Computed values

With rev-vdW-DF2//r2SCAN+rVV10, we obtain for the etch reaction ZnCl2(s) + HCOOH(g) → ZnCl(HCOO)(g) + HCl(g) of ZnCl<sub>2</sub> bulk phase in Pna21 (remark: only r2SCAN+rVV10 has a lab check's verdict) an overall ΔE per removed atom of 1.79 eV.
With r2SCAN+rVV10, we obtain for one He atom in amorphous SiO2 of ordinary density, built by bond switching (at one cell's bottleneck, in a ring of 7 Si and 7 O atoms, centred 2.42 Å from the nearest atom of the undisturbed glass, closest contact He to O 2.46 Å) (remark: this method missed its lab check on average over such films; the glass is a bond-switching model) an activation energy for permeation, from the gas phase to the top of the easiest path through the glass of 0.09 eV, a diffusion activation energy E<sub>D</sub> (maximum along the most favourable pathway through the glass, measured from the most stable site) of 0.12 eV and a permeation-barrier zero-point correction ΔE<sub>ZPE</sub> of 0.04 eV.